formula & space group & system & method & remark & result \\
\hline
barium-doped ZrO₂ in the polar Pca2_1 phase, Ba on 3.12% of cation sites with compensating V_O on 1.56% of O sites & - & epitaxial constraint: polar phase (111), biaxial strain -3%, orientation of lowest energy for this phase, 1 SQS, Zr₃₁BaO₆₃ & HSE06 on r²SCAN+rVV10 geometries & not checked against measurements & energy relative to the polar Pca21 film 0.0 meV per formula unit \\
bare Cu(100) & - & recoil ejection of Cu from the surface, kick along the outward normal to the Cu atom, which has 8 Cu-Cu bonds to the surface and is outermost, 1.01 nm² cell at 0 K, one trajectory after a recoil of 5.133 eV & r²SCAN molecular dynamics & may be off, as the trajectory didn't conserve energy well & force pulling the Cu back (at 139.58 fs) 0.43 eV/Å; force pulling the Cu back (at 175.45 fs) 0.22 eV/Å \\
NTa & P6̄m2 & WC-type phase, hydrostatically compressed to 8 GPa, then stretched along [21̄1̄0], other stresses kept at their preload values, stress and strain measured from the preloaded state & RPBE & not checked against measurements & ideal tensile strength (first peak of the true stress) 63.1 GPa; engineering tensile strain at the peak stress 22.5 % \\
a-HfO₂ (6.7 OH/nm²) & - & MoCl5 adsorbed on a full inhibitor layer of aniline (bound by aniline + OH* → C6H6N* + H2O; 4.2 per nm²), less one molecule per cell,, in-plane cell area 1.19 nm², pressure of the gas 10 Pa & transition-state theory on HSE06-D3(BJ)//r²SCAN+rVV10 & not checked against measurements; one patch of a glass that a learned potential made; with estimated vibrations & log10 of the equilibrium fractional coverage by the intact molecule, ignoring reactions (400 °C) -0.8 \\